Calculated properties

- Cs2ThCl4F2 (space group C2/m): r2SCAN+rVV10 Th–F nearest-neighbor distance 2.15 angstrom, Th–Cl nearest-neighbor distance 2.73 angstrom, Cs–F nearest-neighbor distance 2.97 angstrom
- monoclinic Ag2BiCsS3 (space group P21/c): r2SCAN+rVV10 Ag–S nearest-neighbor distance 2.39 angstrom, Bi–S nearest-neighbor distance 2.74 angstrom, Cs–S nearest-neighbor distance 3.51 angstrom
- monoclinic Fr4Np3O17Si4 (space group C2/m): r2SCAN+U Si–O nearest-neighbor distance 1.62 angstrom, Np–O nearest-neighbor distance 2.00 angstrom, Fr–O nearest-neighbor distance 3.01 angstrom
- rhombohedral In2P2Sr (space group R-3m): r2SCAN+rVV10 In–P nearest-neighbor distance 2.63 angstrom, Sr–P nearest-neighbor distance 3.06 angstrom
- InIrF6 (space group C2/m): r2SCAN+rVV10 Ir–F nearest-neighbor distance 2.00 angstrom, In–F nearest-neighbor distance 2.06 angstrom
- Rb4Ce3BiTe8 (space group R-3m): r2SCAN+rVV10 Bi–Te nearest-neighbor distance 3.18 angstrom, Ce–Te nearest-neighbor distance 3.21 angstrom, Rb–Te nearest-neighbor distance 3.64 angstrom
- rhombohedral NbSn2Ta4 (space group R-3m): DFT-r2SCAN Ta–Nb nearest-neighbor distance 2.71 angstrom, shortest Ta–Ta distance 2.81 angstrom, Ta–Sn nearest-neighbor distance 2.87 angstrom
- tetragonal Au2GeLaSi (space group I4mm): DFT-r2SCAN Ge–Si nearest-neighbor distance 2.42 angstrom, Au–Si nearest-neighbor distance 2.53 angstrom, La–Ge nearest-neighbor distance 3.32 angstrom
- monoclinic AcLa2Te6Tl3 (space group C2/m): r2SCAN+rVV10 La–Te nearest-neighbor distance 3.24 angstrom, Ac–Te nearest-neighbor distance 3.31 angstrom, Tl–Te nearest-neighbor distance 3.44 angstrom
- cubic Ba4CaO12Pa3 (space group Im-3m): DFT-r2SCAN Pa–O nearest-neighbor distance 2.12 angstrom, Ca–O nearest-neighbor distance 2.32 angstrom, Ba–O nearest-neighbor distance 3.14 angstrom
- rhombohedral Bi6PbTe10 (space group R-3m): r2SCAN+rVV10 Bi–Te nearest-neighbor distance 3.06 angstrom, Pb–Te nearest-neighbor distance 3.22 angstrom
- SrYIn2 (space group P4/mmm): DFT-r2SCAN Y–In nearest-neighbor distance 3.26 angstrom, Sr–In nearest-neighbor distance 3.51 angstrom
- monoclinic O5OsP (space group C2/c): DFT-r2SCAN P–O nearest-neighbor distance 1.53 angstrom, Os–O nearest-neighbor distance 1.86 angstrom
- trigonal Cr2O8PdSr (space group P-3): DFT-r2SCAN Cr–O nearest-neighbor distance 1.62 angstrom, Pd–O nearest-neighbor distance 2.13 angstrom, Sr–O nearest-neighbor distance 2.66 angstrom
- cubic PoRa (space group Fm-3m): r2SCAN+rVV10 Ra–Po nearest-neighbor distance 3.67 angstrom
- hexagonal AlC2InNb4 (space group P-6m2): DFT-r2SCAN Nb–C nearest-neighbor distance 2.18 angstrom, Nb–Al nearest-neighbor distance 2.88 angstrom, Nb–In nearest-neighbor distance 3.04 angstrom